Q: What does r2SCAN give for BaBe2B2O6 (Fddd)?
A: The formation energy from the elements is -2.95 eV atom⁻¹.

Task: estimate the r2SCAN+U result for MgCrO4 (magnesium chromate) (Cmcm).
Answer: formation energy from the elements -2.21 eV atom⁻¹
As measured, MgCrO4 (phase not stated) has a formation enthalpy of -318.3 kcal/mol.

Q: What does PBEsol give for alpha-thorium disilicide?
A: The formation energy from the elements is -0.67 eV atom⁻¹.
In experiments on ThSi2 (I41/amd), the formation enthalpy is -42 kcal/mol (Cc (tetragonal, α), 298 K).

Task: estimate the r2SCAN result for L12 GaFe3.
Answer: formation energy from the elements -0.12 eV atom⁻¹